First-principles data

* VB2 deposited on α-Ga2O3(0001): r²SCAN interfacial energy per unit area (γ_int) -0.60 J m-2
* Yb3Ge5 deposited on InAlAs2(110): r²SCAN interfacial energy per unit area (γ_int) 0.04 J m-2
* Ru2B3 on 4H-SiC(000-1): r²SCAN interfacial energy per unit area (γ_int) 1.00 J m-2
* Ru deposited on InGaAs2(110): r²SCAN interfacial energy per unit area (γ_int) 1.05 J m-2